Simulation summary

crystal  symmetry  case  method  remark  result  lab value
BN  P-6m2, #187  nanosheet, 3 layers  HSE06@PBE  -  ionisation energy 6.59 eV  -
InAl<sub>3</sub>As<sub>2</sub>Sb<sub>2</sub>  Pmm2, #25  -  LDA  -  enthalpy of formation -0.24 eV/atom  -
Ta2WMo2  Fmmm  (010) surface, 6.8 Å film  LDA  -  E<sub>vac</sub> − E<sub>F</sub> 4.70 eV  -
B<sub>2</sub>NP  Cm, #8  -  r²SCAN+D3(BJ)  -  cell length a 5.739 Å; lattice parameter b 2.758 Å; c-axis lattice parameter 4.951 Å; crystal density 2.882 g/cm^3; mean NN distance 1.612 Å; mean separation ⟨d⟩ between phosphorus and its 4 closest neighbors 1.917 Å  -
Pb<sub>2</sub>STe (11-20) surface  R-3m, #166  8.9 Å film  r2SCAN  -  γ<sub>surf</sub> 0.26 J/m2  -
BaSr<sub>3</sub>S<sub>6</sub>  Imm2, #44  -  PBEsol+D3(BJ)  -  theoretical VBM–CBM gap 0.87 eV  -
Cu<sub>7</sub>AgCd<sub>4</sub>  Amm2, #38  -  PBE+D4  -  near-Fermi-level density of states (DOS, window half-width ≈ 0.4 eV) 0.352 states/eV per atom  -
wurtzite ZnO  P6<sub>3</sub>mc, #186  -  PBE  -  cell length a 3.280 Å; c-axis lattice parameter 5.292 Å  a = 3.249, c = 5.206 Å
Ga<sub>3</sub>PSb<sub>2</sub> (100) surface  I-4m2, #119  4.2 Å film  HSE06  -  ionisation energy 5.14 eV  -
InGa<sub>2</sub>As<sub>2</sub>Bi (11-20) surface  P3m1, #156  6.4 Å film  PBE  -  conduction band minimum below the vacuum level 4.39 eV  -
Ta3Nb  Cmmm  (010) surface, 4.7 Å film  PBEsol  -  E<sub>vac</sub> − E<sub>F</sub> 4.62 eV  -
Si<sub>6</sub>C<sub>5</sub>Ge  P1, #1  -  r2SCAN  -  near-Fermi-level density of states (DOS, window half-width ≈ 0.4 eV) 0.074 states/eV per atom  -
WMoSi<sub>4</sub> (100) surface  C2/m, #12  15.6 Å film  PBE  -  E<sub>vac</sub> − E<sub>F</sub> 4.53 eV  -
Ba<sub>2</sub>MnO<sub>3</sub> (001) surface  C2/c, #15  6.3 Å film  PBE  not the ground state  mean NN distance 2.157 Å; separation of the film's two opposite outermost atomic planes 4.902 Å; smallest interatomic separation 1.929 Å  -
InSbSeTe<sub>2</sub>  R3m, #160  nanosheet, 2 layers  PET-MAD-S 1.6+D3(BJ) (machine-learned potential)  -  energy of cleavage 0.39 J/m2  -
WTeO<sub>6</sub> (10-10) surface  R-3, #148  5.9 Å film  PBE  -  conduction band minimum below the vacuum level 6.55 eV  -